DFT results

compound; symmetry; theory; atomic volume [Å³ per atom]
MoNb2; I4/mmm, #139; r²SCAN; 17.1
CsAgSnCl6; P312; GGA-PBEsol; 33.4